First-principles data

argyrodite Li6PO5Br by RPA@r²SCAN → formation energy from the elements -2.37 eV per atom
Eu2 Pd3 (Immm, No. 71) by MACE-MPA-0 (machine-learned potential) → formation energy from the elements -0.69 eV per atom
Cd2 Cu1 Ga1 Te4 (I-42m, No. 121) by hybrid DFT (HSE06) → formation energy from the elements -0.49 eV per atom
Ag1 Ru2 Ta1 (I-4m2, No. 119) by rev-vdW-DF2 (remark: doubtful: it includes the strain energy of another functional's geometry) → formation energy from the elements 0.16 eV per atom
lead hafnate (PbHfO3) (C2/m, No. 12) by DFT (LDA) (remark: doubtful: it includes the strain energy of another functional's geometry) → formation energy from the elements -2.89 eV per atom
C1 Si11 (P-4m2, No. 115) by DFT (PBEsol) → formation energy from the elements 0.14 eV per atom
Au1 Ge1 Y1 (P63mc, No. 186) by DFT (r2SCAN) → formation energy from the elements -0.93 eV per atom
Be2 Hg1 S1 Se2 (P3m1, No. 156) by DFT (PBEsol) → formation energy from the elements -0.55 eV per atom
C2 Fe1 N2 S1 Se1 (Cm, No. 8) by DFT (r2SCAN) (remark: not the ground state; doubtful: it includes the strain energy of another functional's geometry) → formation energy from the elements 0.14 eV per atom
Li2Cd2PSb (R3m) by TPSS (remark: doubtful: it includes the strain energy of another functional's geometry) → formation energy from the elements -0.38 eV per atom
As1 Cd1 Sb1 Sn1 (I212121, No. 24) by DFT (r2SCAN) → formation energy from the elements -0.13 eV per atom
In2 Pt2 Sr1 (I4/mmm, No. 139) by DFT (PBEsol) → formation energy from the elements -0.67 eV per atom
CsAlSbH (R3m) by DFT (PBEsol) → formation energy from the elements -0.35 eV per atom
CsSbI6 (R-3m) by rSCAN (remark: doubtful: it includes the strain energy of another functional's geometry) → formation energy from the elements -0.73 eV per atom
B3 magnesium oxide by RPA@r²SCAN → formation energy from the elements -2.91 eV per atom [experiment: MgO (NaCl type, Fm-3m): formation enthalpy -601.7 kJ/mol (298 K)]
ordered CdSiP1.5Sb0.5 (C2, No. 5) by DFT (PBEsol) → formation energy from the elements -0.10 eV per atom
ThCr2Si2-type SrCo2Si2 (I4/mmm) by RPA@r²SCAN → formation energy from the elements -0.42 eV per atom
molybdenum phosphide (MoP) (Pnma, No. 62) by DFT (r2SCAN) → formation energy from the elements -0.60 eV per atom
ordered CuAl0.5Ga0.5I4 (C2, No. 5) by DFT (LDA) (remark: doubtful: it includes the strain energy of another functional's geometry) → formation energy from the elements -0.72 eV per atom
Ba2 Cl2 Mg1 O2 (C2/m, No. 12) by r²SCAN+D3(BJ)-ATM → formation energy from the elements -2.83 eV per atom
B2 In5 Sb7 (I-4m2, No. 119) by hybrid DFT (HSE06) (remark: doubtful: it includes the strain energy of another functional's geometry) → formation energy from the elements 0.16 eV per atom
Hf2 In1 Mg1 (Fm-3m, No. 225) by DFT (PBEsol) → formation energy from the elements 0.04 eV per atom
Al3 B1 N2 P2 (P-4m2, No. 115) by DFT (PBEsol) → formation energy from the elements -0.79 eV per atom
Au1 H1 S1 (P-1, No. 2) by PET-OMat-S (machine-learned potential) (remark: doubtful: it includes the strain energy of another functional's geometry) → formation energy from the elements -0.07 eV per atom